| Crystal | Symmetry | Method | Net magnetic moment [μB per atom] |
|---|---|---|---|
| CuMo3S8V | R3m, rhombohedral | r²SCAN | 0.16 |
| CuLi3O3 | P4_2/mnm, tetragonal | r2SCAN+rVV10 | 0.00 |
| Nb2PdSe6 | C2/m, monoclinic | r2SCAN+rVV10 | 0.00 |
| Ca4Ti3O10 | P21/c | HSE06 | 0.00 |
| I3InSn | Pnma, orthorhombic | r2SCAN+rVV10 | 0.00 |
| B15CdCu15S32Zn | P1, triclinic | B3LYP | 0.00 |
| As3Ga4P | P-43m, cubic | r²SCAN | 0.00 |
| La4W6O23Te | P1 | HSE06 | 0.00 |